Computed values

formula, space group, system, theory, remark, result
MgAs₃P, "Pc, monoclinic", -, BEEF-vdW, doubtful: the gap is so narrow that the bands may be inverted, mean electron effective mass 0.33 electron masses
Rb₄AuBr₃ (rubidium gold bromide), "Cmmm, orthorhombic", -, PBEsol, -, volume 40 Å³ per atom
TiSiC₂, "P4̄m2, tetragonal", at 3 gigapascals, BEEF-vdW, -, volume 12 Å³ per atom
SnTiS₃Se, "Pm, monoclinic", -, rev-vdW-DF2, -, density of states within about 0.2 eV of the Fermi level 0.245 states/eV per atom
intermetallic MnFeInGa, "Pmmm, orthorhombic", -, r²SCAN, -, longest distance from In to its first shell of neighbours 2.820 Å
NaSrInF₆ (sodium strontium indium fluoride), "P312, trigonal", at 7.5 gigapascals, MACE-MPA-0 (machine-learned potential), -, volume 15 Å³ per atom
Ba3TaNbO8, R3m, -, PBEsol, -, highest zone-centre vibration of the computed cell 867.0 cm⁻¹
CrC, Cmcm, -, PET-OMat-S (machine-learned potential), -, volume 8 Å³ per atom
InNaCs₂Br₅Cl, "I4mm, tetragonal", -, r2SCAN+D3(BJ), -, highest zone-centre vibration of the computed cell 250.9 cm⁻¹; energy of mixing from Cs2NaInCl6 and Cs2NaInBr6 in the Fm-3m structure 2.265 meV/atom
RhTe₅ (rhodium telluride), "Cmmm, orthorhombic", at 1.5 gigapascals, r2SCAN+rVV10, -, density of states within about 0.2 eV of the Fermi level 0.440 states/eV per atom
PbSn₂ZnS₄ (lead tin zinc sulfide), "Cm, monoclinic", under biaxial strain of +3% in the (100) plane, HSEsol, -, volume 25 Å³ per atom
LiZrRhPb, F-43m, -, PBEsol, -, formation energy -0.6 eV per atom